When hexagonal intermetallic FeCo₃Ni₃ in P6₃/m, hexagonal is calculated with r²SCAN, the magnetic moment is 1.45 μB per atom.

We ran GGA-PBEsol on a (100) slab of tetragonal LaCo₂P₂ (lanthanum cobalt phosphide) in P4/nmm, tetragonal (8.0 Å film) and found that its WF is 3.87 eV.

We ran HSE12s on the (001) surface of MgHf2S4 in C2/m (16.4 Å film) and found that its WF is 5.13 eV.

We ran MACE-MPA-0 (machine-learned potential) on Cu7Zn2 in P-62m and found that its stiffness matrix element C44 is 23.63 GPa, its Hill-averaged Poisson ratio is 0.355, its longitudinal sound speed in the polycrystalline material is 4.524 km/s, its isotropic aggregate VS is 2.145 km/s and its elastic-constant Debye temperature TD is 309.3 K.

We ran SevenNet-l3i5 (machine-learned potential) on orthorhombic Al₃NiAuPtZr₂Hf in Imm2, orthorhombic and found that its mean atomic volume is 17.7 Å³/atom.

We ran HSE on V_In[0] (next to 12 Ag) in monoclinic Ag₁₀In₃SnSb₂ (silver indium tin antimonide) in Pm, monoclinic (32-atom cell) (remark: doubtful: a label or description may not fit the structure that was computed) and found that its density of states within about 0.4 eV of the Fermi energy is 0.266 states/eV per atom.

We ran GGA-PBEsol on Ti substituting for Ge in Hf3Ge2 in P4/mbm (1 in 12) and found that its density of states within about 0.4 eV of the Fermi energy is 0.670 states/eV per atom.

When Sc_Hf (8-fold site) in hexagonal intermetallic Hf₅Sn₃ in P6₃/mcm, hexagonal (1 in 20) is calculated with GGA-PBEsol, the substitution energy E_sub is -0.35 eV.

When Sc5Pt4Sn in P4/mmm is calculated with PET-OMat-S (machine-learned potential), the modulus of rigidity (Hill average) is 34.99 GPa, the modulus of elasticity (Hill average) is 94.60 GPa, the stiffness matrix element C11 is 149.2 GPa, the stiffness matrix element C12 is 90.98 GPa, the stiffness matrix element C13 is 84.74 GPa and the stiffness matrix element C33 is 139.5 GPa.

When a (11-20) slab of rhombohedral intermetallic CoPt₂Ni₂ in R3m, rhombohedral (5.3 Å film) is calculated with GGA-PBEsol, the WF is 5.01 eV.

We ran GGA-PBEsol on CaRh2GeP in I4mm and found that its stiffness matrix element C33 is 183.6 GPa, its stiffness matrix element C44 is 66.88 GPa, its Hill-averaged Poisson ratio is 0.276, its longitudinal sound speed in the polycrystalline material is 5.580 km/s, its isotropic aggregate VS is 3.106 km/s and its elastic-constant Debye temperature TD is 405.0 K.

When Ba_Sr in rhombohedral intermetallic SrY₂Al₉ in R-3m, rhombohedral (1 in 4) is calculated with LDA, the density of states within about 0.4 eV of the Fermi energy is 0.452 states/eV per atom.

When V_Pt[0] in trigonal SrPt₂O₆ (strontium platinum oxide) in P-31m, trigonal (27-atom cell) is calculated with GGA-PBEsol, the density of states within about 0.4 eV of the Fermi energy is 0.845 states/eV per atom.

We ran r²SCAN on a (10-10) slab of hexagonal intermetallic LaScCu₄ in P6/mmm, hexagonal (3.7 Å film) and found that its γ_surf is 1.57 J m⁻².

When the (010) surface of Hf2NiSi2 in C2/m (3.8 Å film) is calculated with r²SCAN, the average distance from each atom to its closest neighbor is 2.459 Å, the vertical distance between the film's topmost and bottommost nuclei is 2.432 Å and the shortest interatomic distance is 2.344 Å.

When tetragonal intermetallic Hf₄ZnGa in P4/mcc, tetragonal is calculated with PET-OMat-S (machine-learned potential) (remark: without LO-TO splitting), the maximum zone-center phonon frequency (no LO-TO splitting) is 274 1/cm.

We ran PBEsol+DMFT on C_B (next to 1 B and 8 Fe) in orthorhombic Fe₆B₂Ge in Immm, orthorhombic (1 in 8) and found that its largest long-lived d-shell local moment in the paramagnetic state is 1.150 μB and its largest equal-time local magnetic moment of any d shell is 2.025 μB.

We ran vdW-DF2 on V_Al[0] (site 1 of 2) in rhombohedral intermetallic Pt₂NiCuAl₂ in R3m, rhombohedral (24-atom cell, from the pure elements) (remark: doubtful: it includes the strain energy of another functional's geometry) and found that its formation energy E_f is 1.52 eV.

When LaCuHf2N4 in Cmcm is calculated with r²SCAN, the formation energy per atom is -1.51 eV atom⁻¹.

When a (10-10) slab of hexagonal La₃AuGa₃Ge₂ (lanthanum gold gallium germanide) in P-62m, hexagonal (12.6 Å film) is calculated with HISS, the calculated energy gap is 0.00 eV.

When V_Cl[0] in cubic Cs₂LuAgCl₆ (cesium lutetium silver chloride) in Fm-3m, cubic (40-atom cell) is calculated with GGA-PBEsol, the total spin moment per cell is 1 μB and the maximum local spin moment is 0.313 μB.

When a neutral As vacancy in HfNi2As2 in P-3m1 (30-atom cell, from the pure elements) is calculated with r²SCAN, the formation energy E_f is 3.13 eV.

We ran HSE on a (11-20) slab of trigonal Zn₃CdSe₂Te₂ in P3m1, trigonal (10.5 Å film) and found that its calculated smallest valence-to-conduction band gap at the same k-point is 2.232 eV.

When a free-standing 2D crystal of monoclinic Hf₂S₃Se in P2₁/m, monoclinic (1 layer) is calculated with r2SCAN+D3(BJ), the calculated energy gap is 1.29 eV.

We ran GGA-PBEsol on hexagonal intermetallic LaCuGa in P-62m, hexagonal and found that its stiffness matrix element C33 is 130.0 GPa, its stiffness matrix element C44 is 50.35 GPa, its Hill-averaged Poisson ratio is 0.307, its longitudinal sound speed in the polycrystalline material is 3.998 km/s, its isotropic aggregate VS is 2.108 km/s and its elastic-constant Debye temperature TD is 258.8 K.

When a (010) slab of monoclinic intermetallic Ti₄Mo₃ in Cm, monoclinic (7.9 Å film) is calculated with HSE, the WF is 3.42 eV.

When Pt substituting for Ga in D019 Fe3Ga in P63/mmc (1 in 6) is calculated with PBEsol+DMFT, the largest long-lived d-shell local moment in the paramagnetic state is 1.499 μB and the largest equal-time local magnetic moment of any d shell is 2.198 μB.

We ran HSE12s on a (100) slab of tetragonal TiSr₂O₃F₂ in P4/nmm, tetragonal (3.8 Å film) and found that its calculated smallest valence-to-conduction band gap at the same k-point is 5.785 eV.

We ran r2SCAN+D3(BJ) on Mg_Pt[0] (site 1 of 3) in tetragonal intermetallic Mg₄Pt₅Al in P4/mmm, tetragonal (40-atom cell) and found that its density of states within about 0.4 eV of the Fermi energy is 0.230 states/eV per atom.

When a (101) slab of tetragonal Ta₄GeSi in P4/mcc, tetragonal (3.9 Å film) is calculated with GGA-PBEsol, the WF is 4.28 eV.

When a neutral C vacancy (site 4 of 6) in Al4HfZr2C6 in R3m (52-atom cell, from the pure elements) is calculated with r2SCAN+SOC (remark: doubtful: it includes the strain energy of another functional's geometry), the formation energy E_f is 2.00 eV.

We ran HSE on the (100) surface of Ba2HfSe4 in I4/mmm (12.8 Å film) and found that its γ_surf is 0.39 J m⁻².